Task: estimate the DFT-PBEsol result for Cd2Be2SeTe3 (P3m1).
Answer: elastic stiffness coefficient c13 31.36 GPa, elastic stiffness coefficient c33 115.7 GPa, elastic stiffness coefficient c44 18.81 GPa, ν_H 0.318, v_L (polycrystal) 3.692 km s⁻¹ and shear sound speed (polycrystalline) 1.907 km s⁻¹

Task: estimate the DFT-r2SCAN result for ordered Ga2CS0.5Se0.5 (No. 82) (in the unit cell of Al4C2SSe).
Answer: elastic stiffness coefficient c13 101.2 GPa, elastic stiffness coefficient c33 185.7 GPa, elastic stiffness coefficient c44 97.53 GPa, ν_H 0.269, v_L (polycrystal) 6.399 km s⁻¹ and shear sound speed (polycrystalline) 3.595 km s⁻¹

Q: What does DFT-HSE06 give for BaLa2Co (No. 166)?
A: The elastic stiffness coefficient c13 is 8.78 GPa, the elastic stiffness coefficient c33 is 32.18 GPa, the elastic stiffness coefficient c44 is 4.01 GPa, the ν_H is 0.346, the v_L (polycrystal) is 2.420 km s⁻¹ and the shear sound speed (polycrystalline) is 1.174 km s⁻¹.

Task: estimate the DFT-r2SCAN result for MnFe2PdNi2 (No. 99).
Answer: elastic stiffness coefficient c13 145.5 GPa, elastic stiffness coefficient c33 248.3 GPa, elastic stiffness coefficient c44 95.51 GPa, maximum atom-resolved spin moment 3.855 Bohr magnetons, ν_H 0.320 and v_L (polycrystal) 5.492 km s⁻¹